Q: What does GGA-PBEsol give for HfO₂ + 3.12 at.% Y + 3.12 at.% P (cation basis), orthorhombic Pbca, antipolar (σ = 0, single SQS configuration, Hf₃₀YPO₆₄) (remark: not checked against measurements)?
A: The energy above the polar orthorhombic phase (Pca2_1) is -1.1 meV per formula unit.

Q: What does CCSD(T)//ωB97X-D3(BJ) give for gaseous La(OMe)3 (name: trimethoxolanthanum) (remark: not checked against measurements)?
A: The vertical IP is 9.37 eV, the adiabatic ionisation potential (AIP) is 8.37 eV, the vertical electron affinity is 0.36 eV, the AEA is 0.45 eV and the E(neutral) − E(anion) at the anion's equilibrium geometry is 0.60 eV.

Q: What does rev-vdW-DF2 with HSE06 band edges give for Cd-site Pd in sphalerite-type CdTe (chemical potentials referenced to the elemental phases) (remark: not checked against measurements)?
A: The formation energy for E_F in the middle of the band gap is 1.70 eV and the energetically most favorable charge state, Fermi level halfway between VBM and CBM is 0.00 e.

Task: estimate the rev-vdW-DF2 result for the band of the symmetric N-H stretch of weakly hydrogen-bonded NH2 bonded to Hf and Si (one mode per cell) at the reacting site after the step N-H* + HfCl4 → N-HfCl3* + HCl on NH₂/NH-terminated β-Si₃N₄(0001) (6.0 NH₂ nm⁻², 6.0 NH nm⁻²) (lateral cell size 1.5 nm²) (remark: such values missed their lab check in r2SCAN+rVV10; the product may have lower forms).
Answer: ω_harm 3349 cm⁻¹

Q: What does LC-ωPBE-D3(BJ)/SMD//B3LYP-D4 give for the aqueous oxidation of the Si-H bond of Si(SiH3)3-H (a cluster model of silicon) by HO2⁻ (no further explicit waters, etchant at 1 mol/L, multistep oxidation) (remark: this method missed its lab check; the change with temperature is unreliable; B3LYP-D4 and ωB97M-V disagree, so the saddle may be misplaced; with so few waters the barrier may be far off)?
A: The common logarithm of the transition-state theory (TST) rate per bond per second in 1 molar etchant at 80 °C is -2.1.

Task: estimate the binary-encounter-Bethe (BEB) theory on Hartree-Fock orbitals with an ωB97M-V threshold result for gaseous Fe(CO)2 (name: dicarbonyliron) (remark: not checked against measurements).
Answer: Maxwellian EII rate coefficient at kT_e = 2 eV 7.8e-16 m³/s

Q: What does HSE give for Ge on Al's site next to S on N's site in wurtzite AlN (P63mc) (in its lowest form at each charge) (remark: not checked against measurements)?
A: The hydrostatic strain-induced shift in formation energy for charge state q = 0 at ΔV/V = -1.5% is 351 meV, the hydrostatic strain-induced shift in formation energy for charge state q = 0 at ΔV/V = +1.5% is -345 meV, the change in defect formation energy at -2% biaxial strain in the (001) plane for charge state 0 is 534 meV, the change in defect formation energy at +2% biaxial strain in the (001) plane for charge state 0 is -560 meV, the strain-induced shift in formation energy for the lowest-energy defect orientation, uniaxial stress along [100], -1% strain, q = 0 is 93 meV and the strain-induced shift in formation energy for the lowest-energy defect orientation, uniaxial stress along [100], +1% strain, q = 0 is -107 meV.

Q: What does harmonic transition-state theory on rev-vdW-DF2 give for splitting of chemisorbed SiH₂Br₂ into adsorbed SiH₂Br and a bromine adatom on Si-terminated Mo₅Si₃(110) (remark: this method missed its lab check on barriers; it probably has a faster way to split)?
A: The lg(k_fwd/s⁻¹) at 200 °C is 5.5, the lg(k_fwd/s⁻¹) at 300 °C is 6.8, the lg(k_fwd/s⁻¹) at 400 °C is 7.6, the log10 of the backward rate constant in site⁻¹ s⁻¹ at 300 °C and unit coverages is -2.3 and the log10 γ at 300 °C, γ = reaction probability per gas-surface collision is 0.0.

Task: estimate the ωB97X-D3(BJ) result for the gas-phase abstraction Rh(EtCp)(chd) + Br → Rh(cyclo[C(CHCH3)CHCHCHCH])(chd) + HBr (chd: 1,3-cyclohexadiene).
Answer: d(C-H) for the reacting bond of reactant 1 1.10 Å, MBO of the reacting C–H bond in reactant 1 0.94, atomic charge of Rh in the first reactant from Hirshfeld population analysis 0.33 e and Hirshfeld atomic charge of the carbon at the reaction centre in the first reactant -0.07 e

Q: What does RPBE at r2SCAN's lattice give for H at an interstitial site adjacent to an O vacancy defect in tetragonal SrTiO₃ (charge state +1, Cs symmetry, close to C2v) (remark: the perfect host has unstable modes in r2SCAN; the H fills the vacancy)?
A: The average distance between the defect H and its 2 neighbouring Ti atoms in a supercell of 70 lattice sites sampled at a single k-point is 2.045 Å.

Q: What does r2SCAN with semicore states give for an In atom (bonded to 6 O at 2.11 to 2.39 Å) in a-In–Ga–Zn–O with cation ratio In:Ga:Zn = 1:1:2 (sample 7, generated by quenching, no defect introduced) (remark: such values missed their lab check, which had only other elements; a learned potential made the glass)?
A: The indium-115 quadrupolar coupling C_Q is -135 MHz.

Q: What does r²SCAN give for a Ga atom (bonded to 6 O; to 5 O without the defect; 2.67 Å from the defect) at interstitial H (charge -1; as a hydroxyl; nearest metals Ga at 2.3 Å, Ga at 2.7 Å, Ga at 2.7 Å, Ga at 2.7 Å and In at 2.8 Å) in a-In-Ga-O (cation ratio In:Ga = 1:5) (remark: such values missed their lab check; a learned potential made the glass; metals trap two of the electrons, and in HSE06 such forms are almost never as stable as charge +1; includes a lasting rearrangement of the glass)?
A: The ⁷¹Ga QCC (C_Q) is 24.6 MHz and the EFG asymmetry parameter η is 0.35.

Q: What does HSE give for N_O near the a-Al₂O₃/a-In₃GaZn₂O₈ interface (2.4 Å into the amorphous In3GaZn2O8 from interface 1, at a site bonded to 2 Ga + 1 Zn, Fermi level at the VBM of amorphous In3GaZn2O8, against N2 molecules and O2 molecules) (remark: one site in one model; includes a wider rearrangement of the stack; not checked against measurements)?
A: The formation energy (q = +4) is -2.75 eV and the formation energy (q = +2) is 0.97 eV.

Task: estimate the ωB97M-V/SMD//B3LYP-D4 result for HF₂⁻ attack on a Ga(OH)F(H₂O)-NHGa(OH)₂(H₂O) cluster representing GaN with Ga–N bond rupture in aqueous medium (with 3 extra explicit water molecules and 1 M etchant, route where the new group first attaches to the metal) (remark: this method missed its lab check; the metal has fewer neighbors than in many solids, so may react far more easily than its film; the metal may hold too few waters; ωB97M-V's barriers on metals are below measured ones; forms with a further bridge, which can be much lower, were left out).
Answer: overall free-energy barrier ΔG‡ (25 °C, largest climb from the reactants or any earlier minimum) 67.4 kJ mol⁻¹ and common logarithm of the transition-state theory (TST) rate per bond per second in 1 molar etchant at 25 °C 1.0

Task: estimate the r2SCAN+rVV10 result for a surface Al atom (bonded to 4 O and F, and to O of the adsorbate; 1.8 Å below the adsorbate-free surface's top heavy atom) beside intact adsorbed RuO4 on amorphous Al₂O₃ with 7.2 F atoms/nm² (at a coverage of 0.90/nm²) (remark: one small patch, and a learned potential made the glass; the surface is metastable, as it has a lower form).
Answer: minimum Al–O bond length 1.83 Å, longest Al–O bond 2.04 Å, d(Al–F) 1.83 Å and bond length between surface Al and adsorbate O 1.98 Å

Task: estimate the ωB97X-D3(BJ) result for the oxidative addition reaction Ir(Me-amd)(CO)₂(g) + HI(g) → IrH(Me-amd)I(CO)₂(g) (Me-amd: N,N'-dimethylacetamidinate).
Answer: ΔS‡ (298 K, 1 bar, singlet path, vs. separated reactants) -162.1 J/(mol K) and vibrational zero-point component of Δ‡H on the singlet PES referenced to the separated reactants 5.6 kJ mol⁻¹

Q: What does r²SCAN give for an O atom (bonded to 1 Ga and 2 Zn; 2.95 Å from the defect) at an O vacancy (charge +2; the missing O was bonded to 4 Zn; nearest metals Zn at 2.1 Å, Zn at 2.4 Å, Zn at 2.5 Å, Zn at 2.5 Å and Zn at 3.0 Å) in a-Ga-Zn-O (cation ratio Ga:Zn = 1:5) (remark: not checked against measurements; a learned potential made the glass; without the cell's charged background, about 0.2 eV higher per unit of positive charge; with the core hole its sign may differ)?
A: The ΔE_B(O 1s, initial state) with respect to the pristine-film O average is -0.01 eV and the initial-state O 1s core-level shift (CLS) from the same atom's binding energy in the pristine structure is 0.17 eV.

Q: What does DD-r2SCAN give for Si-site Au in zinc-blende Si₀.₅Ge₀.₅ (ordered-alloy cell, N↑ − N↓ equivalent to 2 μB with defect charge +1 and 1 μB with defect charge 0) (remark: the spin is unsure; a lower electronic state was found; from an extrapolated curve; such barriers missed their lab check, and real ones can be far lower)?
A: The classical thermal barrier for electron capture from the 1D configuration-coordinate model, starting charge state +1 is 1.52 eV and the classical activation energy for hole capture at charge 0, from the CC diagram is 0.02 eV.

Q: What does r2SCAN ΔSCF on r2SCAN+rVV10 geometries give for a Cl atom (in Cl3Ti; bonded to Ti; one of 2 alike) of reacted TiCl4 (split into Cl3Ti (on F, O and Zn) and Cl (on Zn)) on fluorinated ZnO(101̄0) (wurtzite) with F at 11.9 per nm² (at a coverage of 0.75/nm²) (remark: its lab check passed, but had no case like this; the surface is metastable, as it has a lower form; other products may be lower)?
A: The E_B(Cl 2p3/2) (adsorbate-free surface E_vac = 0, calibrated to one experimental line) is 205.42 eV.

Task: estimate the RPBE//rev-vdW-DF2 result for the surface reaction MoO₂I₂* + Al* ⟶ MoO₂I* + AlI* on the Mo(111) slab (remark: a bond is so stretched that an adsorbate may be little more than its pieces; the barrier may be far too high, as the path may not begin at the reactant's lowest pose).
Answer: transition-state energy relative to the separately adsorbed reactants 0.97 eV

Q: What does PBEsol on rescaled r2SCAN geometries give for a freestanding 1.7-nm-thick (100)-oriented thin film of cubic AuAl₂ (No. 225) (11-atomic-layer slab, Al termination on both surfaces, 300 K, current ∥ [011]) (remark: not checked against measurements)?
A: The ballistic electrical conductance per unit transverse length is 15.6 G₀/nm, the area-normalized ballistic conductance is 0.712 ×10¹⁵ S/m², the ballistic conductance per area normalized to the bulk value is 0.993 and the σ/σ_bulk in the constant relaxation time approximation with τ = τ_bulk is 0.824.

Task: estimate the ωB97M-V/SMD//B3LYP-D4 with no outer waters result for aqueous [Ce(C6H5O7)(OH)(H2O)4]⁻ (distorted dodecahedral, doublet, ligand bound by 1 alcohol OH and 2 carboxyl O, protonated at coordinated alcohol O; ligand, in any protonation state: citrate).
Answer: HOMO energy -8.254 eV, orbital energy of the possibly diffuse LUMO 0.500 eV, solvation energy from a continuum solvent model -478.1 kJ mol⁻¹ and dipole moment relative to the centre of mass 25.60 D

Task: estimate the RPBE on rescaled rev-vdW-DF2 geometries result for Mg in place of one Al atom 5.7 Å below the Al-terminated NiAl(100) surface (remark: the same calculation in rev-vdW-DF2 missed its lab check on pure metals; the clean slab may be magnetic).
Answer: Mg-for-Al substitution energy vs. solid magnesium and aluminum 0.89 eV

Task: estimate the rev-vdW-DF2 result for the band of the Si-O stretch of OH bonded to Si (mixed with the motion of the slab's own bonds; 2 modes per cell) at the reacting site after the step O-HfCl3* + tBuOH → O-HfCl2(OtBu)* + HCl (earlier: HfCl4 binds at O-H and loses Cl as HCl) on hydroxylated (101) face of α-cristobalite SiO₂ with 4.9 OH nm⁻² present as single silanols (lateral cell size 1.6 nm²) (remark: the product may have lower forms).
Answer: mean internuclear distance r of the bonds taking part in the stretch 1.626 Å

Task: estimate the r2SCAN on HSE06 geometries result for O-site N adjacent to Hf-site La in ordered Hf₀.₅Zr₀.₅O₂ (No. 7) (polar orthorhombic phase, Hf and Zr in alternate (001) planes, charge +1, spin 1/2, on the O site with 2 Hf and 2 Zr at a mean 2.19 Å, about C1 symmetry, nucleus: La with 7 O at 2.27 to 2.77 Å and 1 N at 2.64 Å, part of the defect, 2.64 Å from the atom with the most spin) (remark: this charge is never the stable one).
Answer: spin-up minus spin-down electron count in the atom's Voronoi cell 0.003 electrons

Task: estimate the r2SCAN on r2SCAN+rVV10 geometries result for a surface Ir atom (bonded to 9 Ir, and to Cl of the adsorbate; 0.1 Å above the adsorbate-free surface's top heavy atom; one of 4 alike) beside intact adsorbed WCl6 on clean Ir(111) surface (at a coverage of 0.98/nm²) (remark: at best metastable, as a reacted form is lower).
Answer: ground-state q_Bader(Ir) 0.09 e and net Bader charge of the core-ionized iridium atom, core-hole charge included -0.07 e

Task: estimate the r²SCAN result for an O atom (bonded to 2 In and 1 Ga; to 3 In and 1 Ga without the defect; 3.22 Å from the defect) at an O vacancy (charge +2; the missing O was bonded to 2 In and 1 Ga; nearest metals Ga at 2.3 Å, In at 2.5 Å, In at 2.6 Å, Zn at 2.9 Å and In at 3.1 Å) in a-In–Ga–Zn–O with cation ratio In:Ga:Zn = 3:2:1 (remark: not checked against measurements; a learned potential made the glass; without the cell's charged background, about 0.2 eV higher per unit of positive charge; with the core hole its sign may differ).
Answer: ΔE_B(O 1s, initial state) with respect to the pristine-film O average 0.03 eV and initial-state O 1s core-level shift (CLS) from the same atom's binding energy in the pristine structure -0.27 eV

Q: What does HSE06 + a hydrogenic model with r2SCAN's band mass give for K at an interstitial site in cubic ordered AlSb₀.₁₂₅As₀.₈₇₅ (No. 216) (ordered alloy) (remark: a lower state may be missing; this method missed its lab check)?
A: The (+1/0) thermodynamic transition level above the valence band edge is 1.63 eV and the (+1/0) thermodynamic transition level below the conduction band edge is 0.03 eV.

Task: estimate the r²SCAN result for RuO2 (P42/mnm) (rutile-type structure, in tension along [110], other stresses relaxed) (remark: run without spin, though a magnetic state lies lower at the highest stress).
Answer: volumetric strain at a tensile strain of 1% 0.7 % and volumetric strain at a tensile strain of 2.5% 1.7 %

Task: estimate the RPBE result for cubic KTaO₃ (No. 221) (Pm-3m perovskite, shear plane (001), shear direction [110], all other stresses zero) (remark: past the first instability in r2SCAN).
Answer: true shear stress τ at γ = 7% 6.84 GPa, true shear stress τ at γ = 10.5% 10.3 GPa, true shear stress τ at γ = 14% 13.8 GPa, true shear stress τ at γ = 17.5% 17.4 GPa, true shear stress τ at γ = 21% 21.0 GPa and true shear stress τ at γ = 24.5% 24.5 GPa

Task: estimate the r2SCAN+rVV10 on rescaled r2SCAN geometries result for the V_B–C complex in hexagonal TaB₂ (No. 191) (carbon with 3 B in its first coordination shell) (remark: not checked against measurements; the real crystal is probably full of vacancies, unlike this ideal one).
Answer: interstitial C–vacancy binding energy without zero-point correction (positive = attractive) 2.29 eV and vacancy trap binding energy for the carbon interstitial (attraction positive, r2SCAN ZPVE included) 2.35 eV

Q: What does PBEsol on r2SCAN geometries give for tin in place of an tungsten atom in amorphous Ni₅₅W₄₅ (site-averaged) (remark: not checked against measurements; a learned potential made the glass; only 1 site gave a value)?
A: The substitutional energy with respect to bulk tin and bulk tungsten is 0.49 eV.